Computed values

Task: estimate the DFT (PBE) result for a nanosheet of ZrMo₂O₈ (+0.5% biaxial strain in its plane).
Answer: electron effective mass m* 0.66 m_e